Computed values

Calculations on RbRh(SO4)2 (space group C2/m) with DFT (r2SCAN) yield an electrons per atom (filled shells, Rb 4p) of 6.0, a band centre from the valence band top (filled shells, Rb 4p) of -9.15 eV, an electrons per atom (filled shells, Rh 4d) of 7.3, a band centre from the valence band top (filled shells, Rh 4d) of -2.15 eV, an electrons per atom (filled shells, S 3p) of 1.2 and a band centre from the valence band top (filled shells, S 3p) of -7.44 eV.
With DFT (r2SCAN), we obtain for Zn₃Al (space group #12) (remark: metallic, and in good metals electrons carry most of the heat) a bulk over shear modulus of 4.18, a longitudinal sound speed of 4.25 km/s, a transverse sound speed of 1.81 km/s, a mean sound speed of 2.05 km/s, a Debye temperature of 248 K and a minimum lattice thermal conductivity of 0.72 W/(m K).
Calculations on Rb₂K₃TlBr₆ (space group #12) with r²SCAN+rVV10 yield a mean electron mass of 0.79 m_e.
With hybrid DFT (HSE06), we obtain for Ca2Co2GeC (space group Immm) a sizes of the largest moments within atomic spheres (Co) of 1.32 μB.
Calculations on Mg2In8Bi (space group P4/mmm) with DFT (r2SCAN) yield an energy of formation of -0.02 eV/atom.
Calculations on CsPd(SO₄)₂ (space group #2) with DFT (r2SCAN) yield a calculated least direct gap of 0.25 eV.
Calculations on Ta₄WRu (space group #123) with DFT (r2SCAN) yield a volume of 16.8 Å³/atom.
With DFT (r2SCAN), we obtain for AgZnAl₂ (space group #10) a wavelength (dip in reflectance) of 520 nm and a reflectance (dip in reflectance) of 72 %.
With DFT (r2SCAN), we obtain for LaAuSi (space group #194) a nearest neighbours (Au–Si) of 2.52 Å and a nearest neighbours (La–Au) of 3.30 Å.
With DFT (r2SCAN), we obtain for Sc₃Au₂In (space group #123) a mean Bader charge (Sc) of 1.57 e, a mean Bader charge (Au) of -1.74 e and a mean Bader charge (In) of -1.22 e.
With r²SCAN+rVV10, we obtain for C₄H₈CuN₂O₄ (space group #14) a calculated least direct gap of 1.85 eV.
With DFT (r2SCAN), we obtain for Rh₃CuGa₂ (space group #164) a mean Bader basin volume (Rh) of 15.8 Å³, a mean Bader basin volume (Cu) of 10.4 Å³ and a mean Bader basin volume (Ga) of 10.7 Å³.
Calculations on La4Ir2Ag5 (space group P2/m) with DFT (r2SCAN) yield a plasma frequency of 2.42 eV, a rms Fermi velocity of 3.60 ×10⁵ m/s, a resistivity times mean free path of 33.3 ×10⁻¹⁶ Ω m², a lowest plasma frequency of 1.98 eV, a highest plasma frequency of 2.87 eV and a resistivity times mean free path along best axis of 24.8 ×10⁻¹⁶ Ω m².
With r²SCAN+rVV10, we obtain for C₁₅H₁₂ClN₃O (space group #2) a gap slope with pressure of -75.1 meV/GPa, a calculated gap slope with log volume of 0.94 eV, a calculated least direct gap slope with log volume of 0.95 eV and a hydrostatic bulk modulus of 12.5 GPa.
With DFT (r2SCAN), we obtain for UFeAs (space group #12) a mean Bader basin volume (U) of 20.6 Å³, a mean Bader basin volume (Fe) of 13.2 Å³ and a mean Bader basin volume (As) of 21.3 Å³.
With DFT (r2SCAN), we obtain for NiRh₂Al₃ (space group #123) a states at the Fermi level per eV per atom of its element (Ni 3d) of 0.74, a states at the Fermi level per eV per atom of its element (Rh 4d) of 0.49 and a states at the Fermi level per eV per atom of its element (Al 3p) of 0.21.